First-principles data

At the PET-OMAD-S (machine-learned potential) level, PbAu2P2 (space group Cmcm, #63) (+1.5% (001) biaxial strain) shows an energy relative to the unstrained cell of 4.470 meV/atom and a mean in-plane stress, positive in tension of 2.325 GPa.
According to r2SCAN meta-GGA, WTiO5 (space group Pmn2_1, #31) (+4.5% shear deformation between [010] and [001]) has an energy relative to the unstrained cell of 4.989 meV/atom and a shear stress of 2.682 GPa.
According to DFT (PBEsol), RbLuSe2 (space group R-3m) (+3% uniaxial strain along [0001], other dimensions held) has an energy relative to the unstrained cell of 5.755 meV/atom and a uniaxial stress, positive in tension of 2.062 GPa.
At the DFT (PBEsol) level, Al5InSb6 (space group C222, #21) (under uniaxial strain of +3.6% in the [100] direction) shows an energy relative to the unstrained cell of 6.298 meV/atom and a uniaxial stress, positive in tension of 1.943 GPa.
According to PBE+D3(BJ), CdI2-type HfS2 (-3% (0001) biaxial strain) has an energy relative to the unstrained cell of 23.46 meV/atom and a mean in-plane stress, positive in tension of -5.724 GPa.
According to DFT (PBEsol), W2GaCuO8 (space group P2, #3) (+0.75% (100) biaxial strain) has an energy relative to the unstrained cell of 0.898 meV/atom and a mean in-plane stress, positive in tension of 2.069 GPa.
According to DFT (PBE), paraelectric LiNbO3 (space group R-3c) (+1% biaxial strain in the (0001) plane, other dimensions held) has an energy relative to the unstrained cell of 1.854 meV/atom and a mean in-plane stress, positive in tension of 3.183 GPa.
At the PET-OMat-S (machine-learned potential) level, Sc3In2AlN6 (space group C2/m) (+1.5% biaxial strain in the (001) plane) shows an energy relative to the unstrained cell of 6.238 meV/atom and a mean in-plane stress, positive in tension of 5.645 GPa.
According to PET-OMat-S (machine-learned potential), β-SrSi2 (space group I4_1/amd, #141) (-1.5% (110) biaxial strain) has an energy relative to the unstrained cell of 4.610 meV/atom and a mean in-plane stress, positive in tension of -2.141 GPa.
According to DFT (PBEsol), BiZn (space group Pbca, #61) ((001) biaxial strain, ε∥ = +4.5%, ε⊥ = 0) (remark: doubtful) has an energy relative to the unstrained cell of 30.91 meV/atom.
At the PET-OMat-S (machine-learned potential) level, a two-dimensional (2D) nanosheet of BiSb5Te9 (uniaxially strained by +2% along a shortest lattice vector, transverse dimensions unchanged) shows an energy relative to the unstrained cell of 2.126 meV/atom and a uniaxial stress, positive in tension of 0.989 N/m.
According to rigid-ion Morse (force field), TiBaO3 (space group Amm2, #38) (+2% (001) biaxial strain) (remark: doubtful) has an energy relative to the unstrained cell of 10.62 meV/atom and a mean in-plane stress, positive in tension of 6.436 GPa.
At the PET-OMat-S (machine-learned potential) level, CoPdTe4 (space group P2/m) (-2.4% biaxial strain in the (001) plane, other dimensions held) shows an energy relative to the unstrained cell of 9.486 meV/atom and a mean in-plane stress, positive in tension of -2.784 GPa.
At the MACE-MPA-0 (machine-learned potential) level, Zn2CdMgO4 (space group P3m1, #156) (+0.75% (0001) biaxial strain) shows an energy relative to the unstrained cell of 0.769 meV/atom and a mean in-plane stress, positive in tension of 1.205 GPa.
According to DFT (PBEsol), ilmenite-type LiAsO3 (+1.6% (0001) biaxial strain) has an energy relative to the unstrained cell of 5.692 meV/atom and a mean in-plane stress, positive in tension of 6.259 GPa.
According to DFT (PBEsol), Hg2CdTe3 (space group Imm2, #44) (-2.4% (001) biaxial strain) has an energy relative to the unstrained cell of 5.112 meV/atom and a mean in-plane stress, positive in tension of -0.988 GPa.